{"formula": "Rb2NpO2Br4", "sg": "C2/m", "xc": "r²SCAN+rVV10", "dNN(Np–O) [Å]": 1.76, "dNN(Np–Br) [Å]": 2.81, "dNN(Rb–O) [Å]": 3.21}
{"formula": "B2BaO5Zn", "sg": "C2, monoclinic", "xc": "DFT (r2SCAN)", "dNN(B–O) [Å]": 1.36, "dNN(Zn–O) [Å]": 1.95, "dNN(Ba–O) [Å]": 2.71}
{"formula": "MoO9Sc2Sr3", "sg": "C2/m, monoclinic", "xc": "DFT (r2SCAN)", "dNN(Mo–O) [Å]": 1.90, "dNN(Sc–O) [Å]": 1.97, "dNN(Sr–O) [Å]": 2.50}
{"formula": "CuSe2", "sg": "Pa-3", "xc": "DFT (r2SCAN)", "shortest Se–Se bond length [Å]": 2.33, "dNN(Cu–Se) [Å]": 2.58}
{"formula": "Li2ZnGeO4", "sg": "Pmn21", "xc": "DFT (r2SCAN)", "dNN(Ge–O) [Å]": 1.76, "dNN(Li–O) [Å]": 1.94, "dNN(Zn–O) [Å]": 1.97}
{"formula": "MnO8S2", "sg": "C2/m, monoclinic", "xc": "r²SCAN+U+rVV10", "dNN(S–O) [Å]": 1.42, "dNN(Mn–O) [Å]": 1.91}
{"formula": "Ga4V2O9", "sg": "P-3c1", "xc": "r²SCAN+U", "dNN(Ga–O) [Å]": 1.93, "dNN(V–O) [Å]": 1.97}
{"formula": "SrNb4O11", "sg": "P6322", "xc": "DFT (r2SCAN)", "dNN(Nb–O) [Å]": 1.96, "dNN(Sr–O) [Å]": 2.53}
{"formula": "Cs2Se3Zr", "sg": "Cmcm, orthorhombic", "xc": "r²SCAN+rVV10", "dNN(Zr–Se) [Å]": 2.48, "dNN(Cs–Se) [Å]": 3.59}
{"formula": "P2Rh2Sr", "sg": "I4/mmm, tetragonal", "xc": "DFT (r2SCAN)", "dNN(Rh–P) [Å]": 2.35, "dNN(Sr–P) [Å]": 3.26}
{"formula": "In2Te3", "sg": "I41md", "xc": "r²SCAN+rVV10", "dNN(In–Te) [Å]": 2.75}
{"formula": "Al2As2BaO7", "sg": "R32, rhombohedral", "xc": "DFT (r2SCAN)", "dNN(Al–O) [Å]": 1.69, "dNN(As–O) [Å]": 1.78, "dNN(Ba–O) [Å]": 2.80}
{"formula": "M′-type O4SmTa", "xc": "DFT (r2SCAN)", "dNN(Ta–O) [Å]": 1.87, "dNN(Sm–O) [Å]": 2.35}
{"formula": "CaGa2O4", "sg": "Ama2", "xc": "DFT (r2SCAN)", "dNN(Ga–O) [Å]": 1.82, "dNN(Ca–O) [Å]": 2.28}
{"formula": "CuNiP2O7", "sg": "C2", "xc": "r²SCAN+U", "dNN(P–O) [Å]": 1.50, "dNN(Ni–O) [Å]": 1.97, "dNN(Cu–O) [Å]": 1.99}
{"formula": "matlockite-type BaClF", "sg": "P4/nmm, tetragonal", "xc": "DFT (r2SCAN)", "dNN(Ba–F) [Å]": 2.65, "dNN(Ba–Cl) [Å]": 3.23}
{"formula": "CrMn5O8", "sg": "C2/m, monoclinic", "xc": "r²SCAN+U", "dNN(Mn–O) [Å]": 1.93, "dNN(Cr–O) [Å]": 1.99}
{"formula": "As4CaRh6", "sg": "P-6m2, hexagonal", "xc": "DFT (r2SCAN)", "dNN(Rh–As) [Å]": 2.43, "dNN(Ca–As) [Å]": 3.02}
{"formula": "Nb3S6Sn", "sg": "P6322, hexagonal", "xc": "DFT (r2SCAN)", "dNN(Nb–S) [Å]": 2.48, "dNN(Sn–S) [Å]": 2.84}
{"formula": "LaMnNbO6Sr", "sg": "Pc, monoclinic", "xc": "r²SCAN+U", "dNN(Nb–O) [Å]": 1.97, "dNN(Mn–O) [Å]": 2.16, "dNN(La–O) [Å]": 2.39, "dNN(Sr–O) [Å]": 2.49}
{"formula": "O9S2U", "sg": "P-1, triclinic", "xc": "DFT (r2SCAN)", "dNN(S–O) [Å]": 1.42, "dNN(U–O) [Å]": 1.75}
{"formula": "NH4La(SO4)2", "sg": "P21/m", "xc": "DFT (r2SCAN)", "dNN(N–H) [Å]": 1.02, "dNN(S–O) [Å]": 1.46, "dNN(La–O) [Å]": 2.42}
{"formula": "As2CdSr2", "sg": "Cmc21, orthorhombic", "xc": "r²SCAN+rVV10", "dNN(Cd–As) [Å]": 2.69, "dNN(Sr–As) [Å]": 3.05}
{"formula": "Al5CoSc", "sg": "P4/mmm, tetragonal", "xc": "DFT (r2SCAN)", "dNN(Co–Al) [Å]": 2.42, "shortest Al–Al bond length [Å]": 2.58, "dNN(Sc–Al) [Å]": 2.88}
{"formula": "Cr8O21", "sg": "P-1, triclinic", "xc": "r²SCAN+U", "dNN(Cr–O) [Å]": 1.56}
{"formula": "Mn", "sg": "Im-3m, cubic", "xc": "DFT (r2SCAN)", "shortest Mn–Mn bond length [Å]": 2.69}
{"formula": "Cr5Al2C3", "sg": "R-3m", "xc": "DFT (r2SCAN)", "dNN(Cr–C) [Å]": 1.98, "dNN(Cr–Al) [Å]": 2.66}
{"formula": "cubic PbTiO3", "sg": "Pm-3m", "xc": "DFT (r2SCAN)", "dNN(Ti–O) [Å]": 1.97, "dNN(Pb–O) [Å]": 2.78}
{"formula": "Ge3Mn2O8", "sg": "C2/m, monoclinic", "xc": "r²SCAN+U", "dNN(Ge–O) [Å]": 1.85, "dNN(Mn–O) [Å]": 2.10}
{"formula": "FH6NaO6Te", "sg": "R3, rhombohedral", "xc": "r²SCAN+rVV10", "dNN(H–O) [Å]": 0.99, "dNN(H–F) [Å]": 1.48, "dNN(Te–O) [Å]": 1.92, "dNN(Na–O) [Å]": 2.33}
{"formula": "InK2NaP2", "sg": "Ibam, orthorhombic", "xc": "r²SCAN+rVV10", "dNN(In–P) [Å]": 2.63, "dNN(Na–P) [Å]": 2.90, "dNN(K–P) [Å]": 3.33}
{"formula": "Au2F8Zn", "sg": "P21/c, monoclinic", "xc": "DFT (r2SCAN)", "dNN(Au–F) [Å]": 1.90, "dNN(Zn–F) [Å]": 2.00}